First-principles data

## the gas-phase ion-pair formation e⁻ + RhCl(PF3)2 → RhCl(PF3)⁻ + PF3⁺ + e⁻
r²SCAN-D4//ωB97X-D3(BJ) results
remark: not checked against measurements
thermodynamic threshold (T = 0 K): 10.30 eV

## corundum (alumina), La at the Al position, charge +1, spin 1/2, about C1 symmetry, nucleus: La with 10 O at 2.14 to 3.05 Å, part of the defect, 4.12 Å from the atom with the most spin
HSE06 results
remark: the isotropic part lacks core polarization
principal ¹³⁹La hyperfine coupling of smallest magnitude: -8.71 MHz
principal ¹³⁹La hyperfine coupling of second-largest magnitude: -9.28 MHz
largest-magnitude principal value of the ¹³⁹La hyperfine tensor: 146 MHz

## tetragonal (P42/nmc) Hf0.75Zr0.25O2 with uncompensated vacancies on 1.56% of the O sites, stress-free, one quasi-random Hf24Zr8O63 cell
HSE06 results
remark: the same calculation in r2SCAN+rVV10 missed its lab check; functionals disagree widely
average low-frequency dielectric constant at constant strain: 70.7
smallest principal component of the clamped static dielectric tensor: 17.6
intermediate principal clamped static permittivity ε^S: 94.9
highest principal static relative permittivity at constant strain: 99.7

## wurtzite Ga0.75Sc0.25N with Lu on 2.08% of the cation sites, stress-free, one quasi-random Ga35Sc12LuN48 cell, uniform polarization reversal through the layered hexagonal structure
r2SCAN results
remark: the same calculation in r2SCAN+rVV10 missed its lab check; real films switch at far lower fields
theoretical intrinsic coercivity from the steepest slope of the polarization-reversal path, forward: 25.6 MV/cm
E_c,int from the path's maximum slope, backward direction: 25.3 MV/cm

## bare Mo(110), reaction MoO2Cl2 → MoO2Cl* + Cl* at a full inhibitor layer of methanethiol (bound by MeSH → CH3S* + ½ H2; 7.8 per nm²), less one molecule per cell,, 1.54 nm² cell
r²SCAN+rVV10 results
remark: not checked against measurements
apparent activation energy relative to the separated reactants: -0.68 eV
activation barrier from the adsorbed state: 1.95 eV

## rutile tin dioxide (space group P42/mnm), Fe at the Sn position, charge -1, spin 5/2, about D2h symmetry, nucleus: Fe with 6 O at 2.04 to 2.05 Å, part of the defect and with the most spin
HSE06 results
remark: transition-metal guests' couplings missed their lab check; the orbital term is left out, and may be large
⁵⁷Fe hyperfine principal value of smallest magnitude: -21.0 MHz
⁵⁷Fe hyperfine coupling constant A_2 (principal values A_1, A_2, A_3 in order of magnitude): -21.1 MHz
largest-magnitude principal value of the ⁵⁷Fe hyperfine tensor: -21.2 MHz
core polarisation contribution to the ⁵⁷Fe Fermi contact coupling: -30.5 MHz

## Al atom inserted into amorphous Al2O3, charge state +3, E_F at midgap, averaged over the lowest-energy site of each cell
PBEsol on r²SCAN geometries results
remark: not checked against measurements; a learned potential made the glass; this method may prefer other sites
heat of solution relative to bulk Al: -2.07 eV
incorporation energy relative to an isolated Al atom: -5.88 eV

## adsorbed TiI4 on a fluorinated monoclinic HfO2 (-111) surface carrying 18.3 F atoms per nm², non-dissociative adsorption, θ = 0.76 nm⁻²
HSE06-D3//r²SCAN+rVV10 results
remark: not checked against measurements; the surface is metastable, as it has a lower form; a bond of the surface opens
electronic adsorption energy ΔE_ads, exothermic negative: -1.01 eV

## N at the (10-12)[1-210] symmetric tilt boundary in hexagonal close-packed Ru, interstitial site, solute coverage 1.46 atoms/nm²
PBEsol + Landauer transport results
remark: the same calculation in r2SCAN missed its lab check on pure metals' clean boundaries; may not be converged
RA_doped − RA_clean: -0.035 fΩ m²
area-normalized resistance: 0.509 fΩ m²
average electron reflection coefficient: 46.9 %
specific Landauer conductance (per unit area): 0.9212 ×10¹⁵ S/m²

## amorphous InGaZnO4 (cooled at 270 K/ps), O atom (bonded to 1 In, 1 Ga and 1 Zn; 2.57 Å from the defect) at an O vacancy holding one H (charge -1; as H on metal; the missing O was bonded to 2 In and 2 Zn; nearest metals Zn at 1.7 Å, Zn at 1.9 Å, In at 2.7 Å, In at 2.7 Å and Ga at 3.2 Å)
LAK on r²SCAN geometries results
remark: such values missed their lab check; a learned potential made the glass; metals trap two of the electrons, and in HSE06 such forms are almost never as stable as charge +1; includes a lasting rearrangement of the glass
C_Q(¹⁷O): -3.20 MHz

## α-cristobalite SiO2(101) with 4.9 single silanols per nm², reaction O-MoCl4* + SiH4 → O-MoHCl3* + SiH3Cl (ligand swap with a co-reactant; following O-H* + MoCl5 → O-MoCl4* + HCl; the grafted Mo is bonded to one O of the surface), 1.63 nm² cell
transition-state theory on RPBE//r²SCAN+rVV10 results
remark: not checked against measurements
log₁₀ of the rate of crossing the barrier from the gas, per free site, in s⁻¹, at p = 1 Torr and T = 100 °C: -12.4
log₁₀ of the rate of crossing the barrier from the gas, per free site, in s⁻¹, at p = 1 Torr and T = 200 °C: -9.3
log₁₀ of the rate of crossing the barrier from the gas, per free site, in s⁻¹, at p = 1 Torr and T = 300 °C: -7.3
log₁₀ of the rate of crossing the barrier from the gas, per free site, in s⁻¹, at p = 1 Torr and T = 400 °C: -5.8

## molybdenite (molybdenum disulfide) (space group P63/mmc), Fe interstitial, under the most favourable growth conditions for the dopant, Δμ_Fe = 0 eV relative to the elemental phase
r²SCAN+rVV10 with HSE06 band edges results
remark: a lower state may be missing; not checked against measurements
E_form at the VBM (q = +2): 0.76 eV
E_form at the VBM (q = +1): 0.87 eV
E_form at the VBM (q = 0): 1.72 eV
E_form at the VBM (q = -1): 3.01 eV
E_form at the VBM (q = -2): 4.39 eV
formation energy with the Fermi level at midgap: 1.61 eV

## RhH(CO)4_ads on rhodium (111)
rev-vdW-DF2 results
remark: this method missed its lab check; a bond is so stretched that an adsorbate may be little more than its pieces; some starts fell apart, so it may be short-lived
adsorbate binding energy (negative = attractive): -3.74 eV
formation energy relative to Rh(s), CH4(g), H2O(g) and H2(g): 4.98 eV

## monoclinic (P21/c) ZrO2 with Si on 6.25% of the cation sites and uncompensated vacancies on 3.12% of the O sites, stress-free, one quasi-random Zr30Si2O62 cell
HSE06 on r²SCAN+rVV10 geometries results
remark: not checked against measurements
ΔE relative to the polar Pca2_1 phase: -50.8 meV per formula unit

## bare W(100) slab, one impact of a neutral 8 eV He atom, incident along the normal, on a line that passes 0.70 Å from W at the top and 1.57 Å from W 1.5 Å below the top, slab at 0 K, at the moment of the greatest force on the projectile
r²SCAN+rVV10 on r²SCAN geometries results
remark: not checked against measurements; one trajectory, not a mean
E_pot relative to the resting slab plus the isolated projectile: 5.95 eV

## P21/c ZrO2 with 3.12% of the cations replaced by Ca, charge-balanced by O vacancies at 1.56% site concentration, coherent with the (001) plane of the polar phase at +2% biaxial strain, in its own most stable orientation, one SQS supercell (Zr31CaO63)
PBEsol results
remark: not checked against measurements
average low-frequency dielectric constant at constant strain: 20.2
out-of-plane static dielectric constant at constant strain, long and twofold axes lying in the film plane: 22.8
orientationally averaged ε_∞: 5.20
smallest principal component of the clamped static dielectric tensor: 17.2
intermediate principal clamped static permittivity ε^S: 20.8
highest principal static relative permittivity at constant strain: 22.8

## gas-phase reaction VO(OMe)3 → VO(OMe)2 + OMe
CCSD(T)//PBE0-D3(BJ) results
remark: not checked against measurements
bond dissociation enthalpy at 298 K: 369.5 kJ mol⁻¹

## β-Si3N4(0001) surface with 6.0 NH2 and 6.0 NH groups per nm², surface N atom (bonded to H and Si, and to Si of the adsorbate; accepting an H bond from N, donating an H bond to N; 0.1 Å above the adsorbate-free surface's top heavy atom) beside the adsorbed product of the step N-H* + SiMe2(NMe2)2 → N-SiMe(NMe2)2* + CH4, adsorbate coverage of 0.67 per nm²
PBEsol ΔSCF on r²SCAN+rVV10 geometries results
remark: its lab check passed, but had no case like this; the product may have lower forms
N 1s binding energy (referenced to the vacuum level of the adsorbate-free surface, calibrated to one measured line): 401.32 eV
N 1s binding energy shift relative to the substrate peak: 0.76 eV

## polar-face SiO2/4H-SiC structure with one Si atom near the interface replaced by C, 3.2 Å from the SiO2/4H-SiC(0001) Si-face interface (interface 1), on the 4H-SiC side
HISS results
remark: one site in one model; shallow levels aren't counted
stable charge state across the 4H-SiC band gap: 0.00 e

## H atom transfer from adsorbed CNH to the Si-terminated CoSi2(111) surface, leaving CN*
harmonic transition-state theory on rev-vdW-DF2 results
remark: this method missed its lab check on barriers
log10 of the forward rate constant in s⁻¹ at 200 °C: 0.5
log10 of the forward rate constant in s⁻¹ at 300 °C: 2.5
log10 of the forward rate constant in s⁻¹ at 400 °C: 3.9
log10 of the reverse reaction rate per site in s⁻¹ at unit coverages and 300 °C: 3.3

## gaseous zinc dichloride (ZnCl2), Zn atom (bonded to 2 Cl), isolated molecule
PBEsol ΔSCF on r²SCAN+rVV10 geometries results
remark: its lab check passed, but lacked some of these elements; its calibration, in a metal, may not carry over
Zn 2p3/2 core ionization energy (vacuum-level reference, calibrated using one measured peak): 1030.64 eV

## aqueous conversion of [Al(C4H2O4)(H2O)4]⁺ (octahedral, singlet, ligand bound by 2 carboxyl O) to [Al(C4H2O4)(H2O)5]⁺ (octahedral, singlet, ligand bound by 1 carboxyl O), balanced by liquid water; ligand, in any protonation state: maleate
PBE0-D3(BJ)/SMD//B3LYP-D4 with no outer waters results
remark: not checked against measurements
standard Gibbs free energy change at 25 °C: 7.5 kJ mol⁻¹

## CH3CH(CH2)CH3 ligand loss from Al(CH3CH(CH2)CH3)F* to give AlF* and CH3CH(CH2)CH3* on the Al-terminated (100) surface of RuAl
RPBE//rev-vdW-DF2 results
barrier height from the adsorbed reactant to the transition state: 0.90 eV

## electron-impact ion-pair formation from gas-phase IF7 giving IF6⁺ and F⁻
CCSD(T)//ωB97X-D3(BJ) results
remark: not checked against measurements
thermodynamic threshold (T = 0 K): 8.52 eV

## diplatinum silicide (Pt2Si) (space group I4/mmm), atomic site-swapping disorder, chemical long-range order 0.75 on a scale from 0 for random to 1 for ordered
PBEsol results
remark: even the perfect host changes shape in PBEsol, so it may not keep this structure; the lattice partly rebuilt itself on relaxing; a cell changed shape, which a film might not allow
N(E_F): 0.36 states/(eV atom)
excess energy per atom over the defect-free crystal: 0.197 eV per atom

## Ir(111), with a quarter layer of O in fcc hollows (2×2), C atom (in C4H10AlO; bonded to 3 H and Al) of reacted AlMe2(OiPr) (split into C4H10AlO (on Ir and O) and CH3 (on O)), coverage 0.98 per nm²
r²SCAN on r²SCAN+rVV10 geometries results
remark: other products may be lower
net Bader charge of the carbon atom in the ground state: -0.75 e
Bader charge of C with the core hole (hole charge included): -1.35 e
change in adsorbate Bader electron population from the ground state to the core-hole state (overestimates electron transfer): 0.39

## HfZrO4 (space group Pc), Al on Hf's site next to a vacancy of O, polar orthorhombic phase, Hf and Zr in alternate (001) planes, charge +2, spin 1/2, on the O site with 2 Hf and 2 Zr at a mean 2.19 Å, about C1 symmetry, nucleus: Hf with 7 O at 2.05 to 2.29 Å, 3.75 Å from the atom with the most spin
PBEsol on HSE06 geometries results
spin-up minus spin-down electron count in the atom's Voronoi cell: 0.000 electrons

## second reaction intermediate (IM2) in the aqueous-phase In–As scission of the InAs model cluster In(OH)2(H2O)-AsH2 by HF, 3 further explicit waters, etchant at 1 mol/L, a path on which the metal first binds the new group; at this point: with the bond whole and a new group other than water on the metal
ωB97M-V/SMD//B3LYP-D4 results
WBI of the In–As bond to the leaving group: 0.50
intrinsic atomic orbital (IAO) charge on the In center: 1.51 e
q_IAO(leaving As): 0.30 e
WBI of the newly formed In–F bond: 0.43

## formation of surface-bound AlCl2 and acac fragments from Al(acac)Cl2 adsorbed on the Al/Rh-terminated (110) facet of RhAl, acac: acetylacetonate
r²SCAN+rVV10//rev-vdW-DF2 results
remark: this method puts whole depositions too far uphill
reaction energy at infinite separation of the adsorbed species: 0.90 eV

## Sr2TiO4:Sn (Ruddlesden-Popper structure, 1 Sn in place of Ti per 4 f.u.), P4/m, zero stress, ideal RP cell axes, a ≤ b
PBEsol results
remark: the same calculation in PBEsol on the r2SCAN+rVV10 structure missed its lab check
high-frequency dielectric constant along a: 4.74
ε_∞ along b: 4.74
optical-frequency dielectric constant for E ∥ c: 4.62

## gaseous TiCl4(CO), name: carbonyltetrachlorotitanium
ωB97X-D3(BJ) results
∠(Cl–Ti–Cl)_max: 116 deg

## bare anatase TiO2(101) slab, ordered monolayer of the amine C10H6F17N (R-NH2 → RNH2*, R = 1H,1H,2H,2H-perfluorodecyl), packing density 2.07 molecules/nm², 2 per supercell
rev-vdW-DF2 results
remark: this kind of calculation missed its lab check; such tilts were far too large
mean θ_tilt (tail axis to surface normal): 60.5 deg